Calculated properties

At the r2SCAN level, HfSSe (P2_1/m, #11) shows a calculated Eg of 0.86 eV.

At the r2SCAN level, Rb4AgFeF8 (C2/m, #12) (remark: not the ground state; doubtful: the moment doesn't fit the electron count, so bands are partly filled on this k-mesh) shows a maximum site-projected spin moment of 3.860 Bohr magnetons.

At the PBE level, a (100)-oriented surface of InGaTe5 (I-4, #82) (thickness t = 15.9 Å) shows an E_vac − E_VBM of 4.84 eV.

At the PBE level, a (11-20)-oriented surface of 15R-zinc sulfide (thickness t = 5.8 Å) shows a mean nearest-neighbour distance of 2.293 Å, a z_max − z_min of the slab's atomic positions of 4.113 Å and a closest atom–atom distance of 2.261 Å.

At the r2SCAN+D3(BJ) level, Ga12Te9Se2S (P31m, #157) shows a CBM effective mass of 0.18 m0.

At the PET-OMAD-S (machine-learned potential) level, a (110)-oriented surface of Si3Ge2C3 (Fmm2, #42) (thickness t = 4.7 Å) shows a γ_surf of 1.32 J m-2.

According to HSE06@PBE, a (11-20)-oriented surface of In2AlSb3 (P3m1, #156) (thickness t = 4.5 Å) has a calculated smallest direct gap of 1.877 eV.

At the r2SCAN+SOC level, a (110)-oriented surface of Li2AuGa (F-43m, #216) (thickness t = 10.9 Å) (remark: doubtful: it includes the strain energy of another functional's geometry) shows a γ_surf of 0.90 J m-2.